Calculated properties

When the N–Mn complex (Nᵢ–Mn(Ga)) in gallium(III) nitride (GaN) (charge -1, spin 2, about Cs symmetry, nucleus: Mn with 5 N at 1.92 to 2.12 Å, part of the defect and with the most spin) is calculated with r2SCAN on HSE06 geometries (remark: transition-metal guests' couplings missed their lab check; the orbital term is left out, and may be large), the isotropic part of the manganese-55 hyperfine interaction is -75.7 MHz and the ⁵⁵Mn anisotropic hyperfine coupling b (A∥ = a + 2b) is 21.9 MHz.